Simulation summary

reaction Ru(C2H5)Cp(CO)2* → Ru(C2H5)(CO)2* + (Cp)* on Ru(0001) precovered with 1.9 (Cp) per nm², in-plane cell area 1.59 nm² | rev-vdW-DF2 (remark: this method missed its lab check on clean surfaces' barriers; DFT didn't follow the whole path; the clean surface's value is doubtful; it binds differently on the clean surface) | energy of the transition state less that on the clean surface, both relative to the gas 0.34 eV
clean W(100), one impact of a neutral 25 eV He atom, target at 0 K, bombarded at normal incidence, line of incidence 1.81 and 1.89 Å from two W atoms in the top surface plane, depth zero at the highest host atom, negative on the vacuum side | r2SCAN molecular dynamics (remark: one trajectory, not a mean) | distance from the projectile to its nearest atom (at 12.2 fs) 1.33 Å | distance from the projectile to its nearest atom (at 14.5 fs) 1.39 Å | distance from the projectile to its nearest atom (at 24.6 fs) 1.02 Å | distance from the projectile to its nearest atom (at 38.6 fs) 1.64 Å | distance from the projectile to its nearest atom (at 75.2 fs) 1.33 Å | distance from the projectile to its nearest atom (at 122.8 fs) 1.45 Å
CaF2 (space group Fm-3m), Zn migration by the vacancy mechanism, path: the lowest for long-range travel, on Ca's site, paired with a vacancy of Ca, charge -2 | DFT (r2SCAN) (remark: a rival form or path lies close; not checked against measurements) | migration volume (positive if pressure raises the barrier) 12.6 Å³ | slope of the migration barrier with tensile biaxial strain in the (001) plane (minimum over orientations) -174 meV/% | slope of the migration barrier with tensile biaxial strain in the (001) plane (maximum over orientations) -20 meV/% | slope of the migration barrier with tensile strain under uniaxial stress along [110] (minimum over orientations) -74 meV/% | slope of the migration barrier with tensile strain under uniaxial stress along [110] (maximum over orientations) 49 meV/%
reaction Ni(CH2CHCH2)Cp(g) + 44/5 O2(g) → Ni(s) + 8 CO2(g) + 17/5 H2(g) + 8/5 H2O(g) | ωB97M-V with measured sublimation enthalpies (remark: this method missed its lab check) | reaction enthalpy at 298 K -38.79 eV
O2 on pristine β-Mo2N-type tetragonal W2N(001), 0.68 intact molecules per nm² | r2SCAN+rVV10 (remark: the program warned about an electronic state; the surface is metastable, as it has a lower form; at best metastable, as a reacted form is lower in r2SCAN+rVV10) | net Bader charge on the adsorbate -1.15 e | work function change on adsorption 0.32 eV | magnitude of the adsorbate's Hirshfeld spin moment 0.00 μB
the reaction CH* → C* + H* on Al-terminated Al3Ti(110) precovered with 10.7 C per nm², 1.4 nm² cell | optB88-vdW//rev-vdW-DF2 (remark: the same calculation in rev-vdW-DF2 missed its lab check on clean surfaces' barriers; the surface itself rearranges; the layer rearranges into a lower form than its reference; an adsorbed state may be short-lived; the layer has a lower arrangement that the search missed; counts from the reactant's rearranged layer; may include a further rebuilding of the surface) | activation barrier from the adsorbed reactant 1.32 eV
amorphous In-Ga-Zn-O (In:Ga:Zn = 1:1:4), O atom (bonded to 1 In and 3 Zn; 3.43 Å from the defect) at interstitial H (charge -1; as a hydroxyl; nearest metals Zn at 2.5 Å, In at 2.6 Å, Zn at 2.9 Å, In at 2.9 Å and Zn at 3.4 Å) | DFT (r2SCAN) (remark: such values missed their lab check; a learned potential made the glass; metals trap two of the electrons, and in HSE06 such forms are almost never as stable as charge +1; includes a lasting rearrangement of the glass) | quadrupole coupling C_Q of ¹⁷O -2.41 MHz | field-gradient asymmetry η 0.82
the sublimation Cd2(C12H28NP2Se2)2(Me)2(s) → Cd2(C12H28NP2Se2)2(Me)2(g) (C12H28NP2Se2 has SMILES CC(C)P(=[Se])(N=P([Se-])(C(C)C)C(C)C)C(C)C), molecular crystal, space group P-1, 1 formula unit per primitive cell | rev-vdW-DF2 (remark: this method missed its lab check on differences between like compounds) | change in zero-point energy on sublimation -3.9 kJ/mol
β-gallium sesquioxide (space group No. 12), potassium on the gallium site (KGa), charge +2, spin 2, on the Ga site with 4 O at a mean 1.84 Å, about C1 symmetry, nucleus: O with 2 Ga at 1.85 to 1.87 Å and 1 K at 2.29 Å, 3.77 Å from the atom with the most spin | PBEsol on HSE06 geometries (remark: a lower, rearranged state exists; the ground state is unsure; the sign means little, as η is near 1) | quadrupole coupling eQVzz/h of ¹⁷O 7.80 MHz
amorphous Ga-Zn oxide (Ga:Zn = 2:1), Ga atom (bonded to 4 O and 1 H; to 4 O without the defect; 1.79 Å from the defect) at interstitial H (charge -1; as H on metal; nearest metals Zn at 1.6 Å, Ga at 1.8 Å, Ga at 2.9 Å, Zn at 3.1 Å and Zn at 3.2 Å) | DFT (r2SCAN) (remark: not checked against measurements; a learned potential made the glass; usually not the lowest form at this charge; without the cell's charged background, about 0.2 eV higher per unit of positive charge; with the core hole its sign may differ) | initial-state Ga 1s binding-energy shift (relative to its element's mean in the defect-free film) -0.41 eV | initial-state Ga 1s binding-energy shift (relative to the same atom without the defect) -0.02 eV
an O vacancy in amorphous In-Sn-Zn oxide (In:Sn:Zn = 3:1:2), mean over 5 sites with 2 In + 2 Zn around the O site | hybrid DFT (HSE06) (remark: a learned potential made the glass; not checked against measurements) | lowest single-hop barrier (charge +2, the vacancy moves) 0.77 eV
a-Ga-Zn-O (cation ratio Ga:Zn = 1:1), O atom (bonded to 2 Ga and 1 Zn; 3.72 Å from the defect) at an O vacancy with one H 2.8 Å away (charge -1; as H on metal; the missing O was bonded to 2 Ga and 1 Zn; the metals nearest to the vacant site are Ga at 1.5 Å, Zn at 1.9 Å, Ga at 2.1 Å, Zn at 3.3 Å and Ga at 3.4 Å) | DFT (r2SCAN) (remark: not checked against measurements; a learned potential made the glass; metals trap two of the electrons; without the cell's charged background, about 0.2 eV higher per unit of positive charge; with the core hole its sign may differ) | initial-state O 1s binding-energy shift (relative to its element's mean in the defect-free film) -0.63 eV | initial-state O 1s binding-energy shift (relative to the same atom without the defect) 0.12 eV